SrTiTeO₆ in P312 | r²SCAN | Ti 3d electron count per atom (filled states): 1.9 | occupied Ti 3d band centre relative to the VBM: -2.55 eV | Te 5s electron count per atom (filled states): 0.7 | occupied Te 5s band centre relative to the VBM: -8.50 eV | Te 5p electron count per atom (filled states): 1.2 | occupied Te 5p band centre relative to the VBM: -4.75 eV
Sr₂AmTaO₆ in P2₁/c | r²SCAN | calculated smallest direct band-gap energy Eg,dir: 0.60 eV | calculated fundamental gap including spin–orbit effects: 0.35 eV
Bi3TiNbO9 in P21 | r²SCAN | Bi 6s electron count per atom (filled states): 1.8 | occupied Bi 6s band centre relative to the VBM: -8.04 eV | Bi 6p electron count per atom (filled states): 1.3 | occupied Bi 6p band centre relative to the VBM: -3.61 eV | Ti 3d electron count per atom (filled states): 2.0 | occupied Ti 3d band centre relative to the VBM: -3.13 eV
Ir₂NbGa in P4/mmm | r²SCAN | ratio of absorption cross-section to particle volume for a small sphere suspended in water at wavelengths of 400 to 700 nm: 9.5 μm²/μm³ | ratio of absorption cross-section to particle volume for a small sphere suspended in water at wavelengths of 700 to 1350 nm: 7.4 μm²/μm³
C21H34O4SSi in P1 | r2SCAN+rVV10 | distance between the nearest hydrogen and oxygen atoms: 0.97 angstrom | distance between the nearest hydrogen and carbon atoms: 1.08 angstrom | C–C nearest-neighbor distance: 1.33 angstrom | distance between the nearest carbon and oxygen atoms: 1.42 angstrom | distance between the nearest oxygen and sulfur atoms: 1.45 angstrom | distance between the nearest silicon and oxygen atoms: 1.66 angstrom
CrSnIrO₆ in P4₂nm | r2SCAN+U shifted to the HSE06 gap | RI at 589 nm (polarization ⊥ c): 2.93 | n (E ∥ c, λ = 589 nm): 3.49
La8Ga2Si in C2/m | r²SCAN | imaginary part of the dielectric constant due to interband transitions at 0.5 eV: 87 | imaginary part of the dielectric constant due to interband transitions at 0.75 eV: 59 | imaginary part of the dielectric constant due to interband transitions at 1 eV: 46 | imaginary part of the dielectric constant due to interband transitions at 1.25 eV: 38 | imaginary part of the dielectric constant due to interband transitions at 1.5 eV: 32 | imaginary part of the dielectric constant due to interband transitions at 2 eV: 25
LiBa₂ReN₄ in P2₁/m | r2SCAN shifted to the HSE06 gap | photon energy at which the direct absorption coefficient reaches 1 μm⁻¹: 3.11 eV | calculated blueshift of the absorption onset from the bandgap: 0.28 eV | photon energy at which the direct absorption coefficient reaches 10 μm⁻¹: 3.76 eV | coefficient of direct absorption for 589 nm light: 0.00 per μm | theoretical maximum power conversion efficiency of a 0.5 μm thick solar cell from direct absorption: 3.6 %